First-principles data

| Compound | System | Functional | Remark | Result |
|---|---|---|---|---|
| amorphous SiO2 surface bearing 4.1 OH groups per nm² | reaction C11H19O2* + H2 → Hthd + H* at a full inhibitor layer of 2,2,6,6-tetramethyl-3,5-heptanedione (enol) (bound by Hthd + OH* → C11H19O2* + H2O; 1.4 per nm²), 1.45 nm² cell, gas at 10 Pa | transition-state theory on HSE06-D3(BJ)//r²SCAN+rVV10 | r2SCAN+rVV10 missed its lab check on layers' densities and losses; one patch of a glass that a learned potential made; the loss may only thin the layer; the reference surface relaxed to a lower form; the slab has a lower form | base-10 logarithm of the per-site net rate in s⁻¹ at 150 °C, assuming no competing reactions -20.6; base-10 logarithm of the per-site net rate in s⁻¹ at 250 °C, assuming no competing reactions -16.2; base-10 logarithm of the per-site net rate in s⁻¹ at 350 °C, assuming no competing reactions -13.2; base-10 logarithm of the per-site net rate in s⁻¹ at 450 °C, assuming no competing reactions -11.1 |
| bare W(110) surface | reaction HfCl4 → HfCl3* + Cl* at a full inhibitor layer of diethyl sulfide (bound by Et2S → C2H5S* + C2H5*; 2.7 per nm²), 1.48 nm² cell, gas at 10 Pa | transition-state theory on rev-vdW-DF2//r²SCAN+rVV10 | not checked against measurements; from a constrained structure, not a true saddle; the product can fall back, so it assumes a further step that takes 1 s; the top may be a constrained point on the way into the layer; with estimated vibrations | base-10 logarithm of the per-site net rate in s⁻¹ at 150 °C, assuming no competing reactions -6.5; base-10 logarithm of the per-site net rate in s⁻¹ at 250 °C, assuming no competing reactions -7.9; base-10 logarithm of the per-site net rate in s⁻¹ at 350 °C, assuming no competing reactions -8.8 |
| amorphous Al2O3 surface bearing 7.2 OH groups per nm² | reaction C2H6ClOSi* + H* → C2H7ClOSi at a full inhibitor layer of dichlorodimethylsilane (bound by SiMe2Cl2 + H* → SiC2H6Cl* + HCl; 3.6 per nm²), 1.11 nm² cell | transition-state theory on r²SCAN+rVV10 | this method missed its lab check on layers' densities and losses; one patch of a glass that a learned potential made; the loss may only thin the layer; the slab has a lower form | base-10 logarithm of the per-site net rate in s⁻¹ at 150 °C, assuming no competing reactions 3.7; base-10 logarithm of the per-site net rate in s⁻¹ at 250 °C, assuming no competing reactions 6.5; base-10 logarithm of the per-site net rate in s⁻¹ at 350 °C, assuming no competing reactions 7.9; base-10 logarithm of the per-site net rate in s⁻¹ at 450 °C, assuming no competing reactions 8.7 |
| amorphous TiO2 surface bearing 4.1 OH groups per nm² | reaction C5H13O3Si* + H* → C5H14O3Si at a full inhibitor layer of trimethoxy(propyl)silane (bound by Si(nPr)(OMe)3 + H* → SiC5H13O2* + CH4O; 2.0 per nm²), 1.46 nm² cell | transition-state theory on rev-vdW-DF2//r²SCAN+rVV10 | r2SCAN+rVV10 missed its lab check on layers' densities and losses; one patch of a glass that a learned potential made; the loss may only thin the layer; with estimated vibrations | base-10 logarithm of the per-site net rate in s⁻¹ at 150 °C, assuming no competing reactions -6.2; base-10 logarithm of the per-site net rate in s⁻¹ at 250 °C, assuming no competing reactions -1.2; base-10 logarithm of the per-site net rate in s⁻¹ at 350 °C, assuming no competing reactions 2.2; base-10 logarithm of the per-site net rate in s⁻¹ at 450 °C, assuming no competing reactions 4.6 |
| bare Mo(110) | reaction [C5H7O2]* + Mo(NMe2)4 → NMe2* + [C5H7O2]Mo(NMe2)3* (Mo(NMe2)4 = tetrakis(dimethylamido)molybdenum) at a full inhibitor layer of acetylacetone (enol) (bound by Hacac → C5H7O2* + ½ H2; 3.3 per nm²), less one molecule per cell,, 1.54 nm² cell, gas at 10 Pa | transition-state theory on optB88-vdW//r²SCAN+rVV10 | not checked against measurements; an unconfirmed saddle; the product can fall back, so it assumes a further step that takes 1 s; the reference layer relaxed to a lower form; with estimated vibrations | base-10 logarithm of the per-site net rate in s⁻¹ at 150 °C, assuming no competing reactions -38.8; base-10 logarithm of the per-site net rate in s⁻¹ at 250 °C, assuming no competing reactions -34.7; base-10 logarithm of the per-site net rate in s⁻¹ at 350 °C, assuming no competing reactions -31.9 |
| bare Ru(0001) surface | reaction Hf(NMe2)4 → Hf(NMe2)3* + NMe2* (Hf(NMe2)4 = tetrakis(dimethylamido)hafnium) at a full inhibitor layer of 3-hexyne (bound by hexyne → C6H9* + ½ H2; 3.2 per nm²), less one molecule per cell,, 1.57 nm² cell, gas at 10 Pa | transition-state theory on rev-vdW-DF2//r²SCAN+rVV10 | not checked against measurements; from a constrained structure, not a true saddle; the final products' energy is unknown; with estimated vibrations | base-10 logarithm of the per-site net rate in s⁻¹ at 150 °C, assuming no competing reactions -25.6; base-10 logarithm of the per-site net rate in s⁻¹ at 250 °C, assuming no competing reactions -22.0; base-10 logarithm of the per-site net rate in s⁻¹ at 350 °C, assuming no competing reactions -19.5 |
| H-capped silicon (100)-(2×1) surface, one H on each atom of the dimers | reaction Si-H* + HfCp(NMe2)3 → Si-NMe2* + HfH(C5H5)(NMe2)2 (HfCp(NMe2)3 = (cyclopentadienyl)tris(dimethylamido)hafnium), 1.18 nm² cell, gas at 10 Pa | transition-state theory on rev-vdW-DF2//r²SCAN+rVV10 | this method missed its lab check on sticking probabilities; a lower path may exist; with estimated vibrations | base-10 logarithm of the per-site net rate in s⁻¹ at 150 °C, assuming no competing reactions -9.2; base-10 logarithm of the per-site net rate in s⁻¹ at 250 °C, assuming no competing reactions -7.9; base-10 logarithm of the per-site net rate in s⁻¹ at 350 °C, assuming no competing reactions -7.0; base-10 logarithm of the per-site net rate in s⁻¹ at 450 °C, assuming no competing reactions -6.3 |
| amorphous MoO3 surface bearing 4.1 OH groups per square nanometer, a model of the native oxide on Mo metal | reaction HfCp(NMe2)3 → Hf(C5H5)(NMe2)2* + NMe2* (HfCp(NMe2)3 = (cyclopentadienyl)tris(dimethylamido)hafnium), 1.46 nm² cell, gas at 10 Pa | transition-state theory on r²SCAN+rVV10 | this method missed its lab check on sticking probabilities; a lower path may exist; an electron probably moves on adsorption; one patch of a glass that a learned potential made; the path was followed in a higher electronic state; the product can fall back, so it assumes a further step that takes 1 s; with estimated vibrations | base-10 logarithm of the per-site net rate in s⁻¹ at 150 °C, assuming no competing reactions 2.3; base-10 logarithm of the per-site net rate in s⁻¹ at 250 °C, assuming no competing reactions -0.2; base-10 logarithm of the per-site net rate in s⁻¹ at 350 °C, assuming no competing reactions -2.9; base-10 logarithm of the per-site net rate in s⁻¹ at 450 °C, assuming no competing reactions -4.8 |